Computed values

## Br2 Mg1 Se1 Sn1 (space group Cmcm)
r2SCAN+rVV10 results
calculated Kane energy at the minimum direct band gap: 1.10 eV

## Ag2HgF4 (space group P43212)
r2SCAN+rVV10 results
calculated Kane energy at the minimum direct band gap: 0.00 eV

## antifluorite K<sub>2</sub>O
r2SCAN results
calculated Kane energy at the minimum direct band gap: 3.36 eV

## TlAuCl4 (space group C2/c), gap: HSE06, wavelength: 589, thickness: 500
r2SCAN+rVV10 results
calculated Kane energy at the minimum direct band gap: 0.00 eV

## RbNaBr<sub>6</sub> (rubidium sodium bromide) (space group P2/m)
r2SCAN results
calculated Kane energy at the minimum direct band gap: 0.47 eV

## BaNiO₂ (space group Cmcm)
r2SCAN+rVV10 results
calculated Kane energy at the minimum direct band gap: 0.00 eV

## H1 N1 Sr2 (space group R-3m)
r2SCAN results
calculated Kane energy at the minimum direct band gap: 0.04 eV
calculated energy of the absorption threshold above the fundamental gap: 0.11 eV

## CaSnS2 (space group I41/amd), gap: own, wavelength: 589, thickness: 500
r2SCAN results
calculated Kane energy at the minimum direct band gap: 3.31 eV

## KNbS<sub>3</sub> (potassium niobium sulfide) (space group Cmc2<sub>1</sub>), gap: HSE06, wavelength: 589, thickness: 500
r2SCAN results
calculated Kane energy at the minimum direct band gap: 0.04 eV

## BaAg2GeSe4 (space group I222)
r2SCAN+rVV10 results
calculated Kane energy at the minimum direct band gap: 0.04 eV

## cubic GeTe (space group Fm-3m)
r2SCAN results
calculated Kane energy at the minimum direct band gap: 13.01 eV

## As1 Sb1 Zn1 (space group Pna2<sub>1</sub>)
r2SCAN+D4 results
calculated Kane energy at the minimum direct band gap: 0.87 eV
calculated energy of the absorption threshold above the fundamental gap: 0.19 eV

## Ga1 H1 Si1 Sr1 (space group P3m1)
r2SCAN+rVV10 results
calculated Kane energy at the minimum direct band gap: 1.48 eV
calculated energy of the absorption threshold above the fundamental gap: 0.79 eV

## Li1 P1 S4 (space group C2/m), gap: HSE06, wavelength: 589, thickness: 500
r2SCAN+rVV10 results
calculated Kane energy at the minimum direct band gap: 0.01 eV

## K2AuAs (space group Cmcm), gap: HSE06, wavelength: 589, thickness: 500
r2SCAN+rVV10 results
calculated Kane energy at the minimum direct band gap: 0.32 eV

## chalcopyrite ZnGeAs<sub>2</sub>
r2SCAN results
calculated Kane energy at the minimum direct band gap: 5.18 eV
calculated energy of the absorption threshold above the fundamental gap: 0.21 eV